DFT results

AcNi2As2(101) (Imm2, #44), nonmagnetic calculation / r²SCAN / surface energy γ: 0.9 J/m²
TaMnFeSi(110) (F-43m, #216), nonmagnetic calculation / r²SCAN / surface energy γ: 3.0 J/m²
CuMg2O3(103) (Immm, #71) / r2SCAN+U+rVV10 / surface energy γ: 0.9 J/m²
MgInGaS4 (P4122), (112) surface / r2SCAN+rVV10 / surface energy γ: 0.7 J/m²
TaGaAs(001) (P4/nmm, #129) / GGA-PBEsol / surface energy γ: 1.0 J/m²
Pd3Pb3Bi4(111) (Cmcm, #63) / r²SCAN / surface energy γ: 0.5 J/m²
Os2TaAl (Fm-3m), (110) surface / r²SCAN / surface energy γ: 3.1 J/m²
BaHgSe2 (Pmc21), (010) surface / r2SCAN+rVV10 / surface energy γ: 0.6 J/m²
Zr3GaN(011) (Cmcm, #63) / r²SCAN / surface energy γ: 1.9 J/m²
corundum-type Mg4Ta2O9(10-10) / r²SCAN / surface energy γ: 1.4 J/m²
V4Mo3Tc(02-21) (R-3m, #166) / r²SCAN / surface energy γ: 3.3 J/m²
Mg3MoO6(21-34) (R-3, #148) / r²SCAN / surface energy γ: 1.2 J/m²
Ti5Ru10Sn2Si3(11-1) (C2/m, #12) / r2SCAN+rVV10 / surface energy γ: 3.0 J/m²
BeAl2C2 (I-42d), (111) surface / GGA-PBEsol (remark: may be polar) / surface energy γ: 2.3 J/m²
Zn8Hf9N18(21-31) (P3m1, #156) / r²SCAN / surface energy γ: 1.5 J/m²
Hf4AsN4Te(0001) (P63/mmc, #194) / r²SCAN / surface energy γ: 0.4 J/m²
Ba24Sb7H(BO3)8 (Cm), (112) surface / r²SCAN (remark: may be polar) / surface energy γ: 0.7 J/m²
Cs3SbO (P-4m2), (301) surface / r2SCAN+rVV10 (remark: may be polar) / surface energy γ: 0.3 J/m²
Zn4GeTe5 (P3m1), (11-21) surface / r2SCAN+rVV10 / surface energy γ: 0.5 J/m²
Hf5Hg3N3 (P3m1), (0001) surface / r²SCAN / surface energy γ: 0.9 J/m²
Na6MgCd8Al8P16 (P1), (001) surface / r²SCAN / surface energy γ: 0.7 J/m²
MgB2C2 (Cmce), (112) surface / r²SCAN / surface energy γ: 1.9 J/m²
GaAl3N4(11-1) (Cm, #8) / r2SCAN+rVV10 / surface energy γ: 2.5 J/m²
LuCl2(0001) (P63/mmc, #194) / r2SCAN+D4 / surface energy γ: 0.1 J/m²
B2 MnNi(111) / r²SCAN / surface energy γ: 2.3 J/m²
Pt2BP7F24(10-10) (R3m, #160) / r2SCAN+rVV10 / surface energy γ: 0.1 J/m²
Y2MgCu2(211) (P4/mbm, #127) / r²SCAN / surface energy γ: 1.1 J/m²
molybdic oxide(02-21) (R3c, #161) / r2SCAN+U / surface energy γ: 0.6 J/m²
AuCO3(111) (Cmcm, #63) / r²SCAN / surface energy γ: 0.1 J/m²
GdSc23Te12Se24(101) (Pmm2, #25) / r2SCAN+rVV10 / surface energy γ: 0.6 J/m²
Li6Sn8SbBr24(111) (C2/c, #15) / r²SCAN (remark: perhaps lowered by a distortion) / surface energy γ: 0.1 J/m²
LaOs2B2(110) (Fddd, #70) / r2SCAN+rVV10 / surface energy γ: 2.1 J/m²